DFT results

Calculations on a magnesium interstitial in tetragonal AgCu2SbSe4 (I-42m, No. 121) with r2SCAN, against HSE06's band edges yield a defect's deepest level, from the nearer band edge of 0.06 eV.

Calculations on a hydrogen interstitial in orthorhombic AlAs3Ca3 (Pnma, No. 62) with r2SCAN+rVV10, against HSE06's band edges yield a defect's deepest level, from the nearer band edge of 0.57 eV, a defect's donor level, below the conduction-band bottom of 0.57 eV, a defect's acceptor level, above the valence-band top of 0.76 eV and a formation energy of interstitial H⁺ at the valence-band top of 0.62 eV.